formula	symmetry	system	functional	electron affinity [eV]	lab value
petedunnite (CaZnSi$_2$O$_6$)	C2/c	(010)-oriented surface, terminated by half a layer of O over Ca, from the bulk band edges	HSE06 hybrid DFT	2.04	-
Y$_2$MnCrO$_6$	P2$_1$/c	(111)-oriented surface, terminated by O over 3 O, from the bulk band edges	r²SCAN+U	4.37	-
C$_2$H$_3$CuN$_4$S	P2$_1$/c	(001)-oriented surface, terminated by half a layer of N over H, from the bulk band edges	r²SCAN+rVV10	3.43	-
Mg2Al4Si5O18	Cccm	(111) surface, ending in half a plane of O over O, from the bulk band edges	r2SCAN meta-GGA	2.62	-
NiCoCr$_4$S$_8$	F-43m	(100)-oriented surface, terminated by Ni over Cr$_2$S$_4$, from the bulk band edges	HSE06 hybrid DFT	4.75	-
AgCuIn$_2$S$_4$	I-4	(101)-oriented surface, terminated by Ag over S, from the bulk band edges	r2SCAN meta-GGA	4.90	-
Y3ScO6	R-3	(21-34) surface, ending in YO over YO and O, from the bulk band edges	HSE06 hybrid DFT	0.02	-
AlCl3(010) slab	C2/m	top layer 2 Cl, then Al, from the bulk band edges	HSE06 hybrid DFT	3.34	-
K$_3$AuSn$_4$	Pmmn	(100)-oriented surface, terminated by Sn over K$_3$AuSn$_2$, from the bulk band edges	r2SCAN meta-GGA	3.12	-
SiO2	Cc	(110) surface, ending in O over Si, from the bulk band edges	r2SCAN meta-GGA	2.25	SiO2 (phase not stated): electron affinity 0.9 eV
Ag2MnCr2Se6	C2/m	(010) surface, ending in CrSe2 over Ag, from the bulk band edges	HSE06 hybrid DFT	5.02	-
AgMg2GaSe4	I-42m	(110) surface, ending in Se over 2 Mg, from the bulk band edges	HSE06 hybrid DFT	3.94	-
KScO$_2$	R-3m	(10-14)-oriented surface, terminated by O over KSc, from the bulk band edges	r2SCAN meta-GGA	0.10	-
ZnRhF$_6$	R-3	(0001)-oriented surface, terminated by 3 F over Rh, from the bulk band edges	HSE06 hybrid DFT	8.06	-
In$_3$AlSb$_4$	P-43m	(210)-oriented surface, terminated by half a layer of In over Sb, from the bulk band edges	HSE06 hybrid DFT	3.93	-
MgCd$_2$Se$_2$S	Cmc2$_1$	(100)-oriented surface, terminated by CdSe over MgS, from the bulk band edges	HSE06 hybrid DFT	4.32	-